{"formula": "monoclinic Bi2Ca2Rh", "sg": "C2/m, #12", "xc": "r2SCAN+rVV10", "states at the Fermi level per eV per atom of its element (Ca 3d)": 0.35, "states at the Fermi level per eV per atom of its element (Rh 4d)": 0.83, "states at the Fermi level per eV per atom of its element (Bi 6s)": 0.038, "states at the Fermi level per eV per atom of its element (Bi 6p)": 0.51}
{"formula": "monoclinic Cu6NiPd2", "sg": "C2/m, #12", "xc": "DFT-r2SCAN", "states at the Fermi level per eV per atom of its element (Ni 3d)": 0.91, "states at the Fermi level per eV per atom of its element (Pd 4d)": 0.25, "states at the Fermi level per eV per atom of its element (Cu 3d)": 0.10}
{"formula": "orthorhombic Au2Ga3Pd", "sg": "Pmc2_1, #26", "xc": "DFT-r2SCAN", "states at the Fermi level per eV per atom of its element (Pd 4d)": 0.13, "states at the Fermi level per eV per atom of its element (Au 5d)": 0.062, "states at the Fermi level per eV per atom of its element (Ga 4s)": 0.068, "states at the Fermi level per eV per atom of its element (Ga 4p)": 0.22}
{"formula": "orthorhombic GeMnO", "sg": "Imm2, #44", "xc": "DFT-r2SCAN", "states at the Fermi level per eV per atom of its element (Mn 3d)": 0.19, "states at the Fermi level per eV per atom of its element (Ge 4s)": 0.057, "states at the Fermi level per eV per atom of its element (Ge 4p)": 0.29, "states at the Fermi level per eV per atom of its element (O 2p)": 0.10}
{"formula": "orthorhombic Hf2Pd3Rh3", "sg": "Pmmm, #47", "xc": "DFT-r2SCAN", "states at the Fermi level per eV per atom of its element (Hf 5d)": 0.31, "states at the Fermi level per eV per atom of its element (Rh 4d)": 1.06, "states at the Fermi level per eV per atom of its element (Pd 4d)": 0.52}
{"formula": "rhombohedral Ag3Au2Zn8", "sg": "R-3m, #166", "xc": "DFT-r2SCAN", "states at the Fermi level per eV per atom of its element (Ag 4d)": 0.035, "states at the Fermi level per eV per atom of its element (Au 5d)": 0.054, "states at the Fermi level per eV per atom of its element (Zn 3d)": 0.005}
{"formula": "tetragonal AgGa4La2Zn3", "sg": "P-4m2, #115", "xc": "DFT-r2SCAN", "states at the Fermi level per eV per atom of its element (La 5d)": 0.61, "states at the Fermi level per eV per atom of its element (La 4f)": 0.084, "states at the Fermi level per eV per atom of its element (Ag 4d)": 0.077, "states at the Fermi level per eV per atom of its element (Zn 3d)": 0.014, "states at the Fermi level per eV per atom of its element (Ga 4s)": 0.040, "states at the Fermi level per eV per atom of its element (Ga 4p)": 0.36}
{"formula": "tetragonal NiPt2Rh9", "sg": "P4/mmm, #123", "xc": "DFT-r2SCAN", "states at the Fermi level per eV per atom of its element (Ni 3d)": 0.75, "states at the Fermi level per eV per atom of its element (Rh 4d)": 1.26, "states at the Fermi level per eV per atom of its element (Pt 5d)": 0.92}
{"formula": "Ni3O4", "sg": "Fd-3m", "xc": "r2SCAN+U", "states at the Fermi level per eV per atom of its element (Ni 3d)": 0.31, "states at the Fermi level per eV per atom of its element (O 2p)": 0.44}
{"formula": "orthorhombic Hf2NiZn3", "sg": "Pmm2, #25", "xc": "DFT-r2SCAN", "states at the Fermi level per eV per atom of its element (Hf 5d)": 1.32, "states at the Fermi level per eV per atom of its element (Ni 3d)": 0.73, "states at the Fermi level per eV per atom of its element (Zn 3d)": 0.024}
{"formula": "InTiS2", "sg": "C2/m", "xc": "DFT-r2SCAN", "states at the Fermi level per eV per atom of its element (In 5s)": 0.095, "states at the Fermi level per eV per atom of its element (In 5p)": 0.39, "states at the Fermi level per eV per atom of its element (Ti 3d)": 1.25, "states at the Fermi level per eV per atom of its element (S 3p)": 0.11}
{"formula": "BaAg2In3", "sg": "Cmcm", "xc": "DFT-r2SCAN", "states at the Fermi level per eV per atom of its element (Ba 5d)": 0.43, "states at the Fermi level per eV per atom of its element (Ag 4d)": 0.045, "states at the Fermi level per eV per atom of its element (In 5s)": 0.026, "states at the Fermi level per eV per atom of its element (In 5p)": 0.29}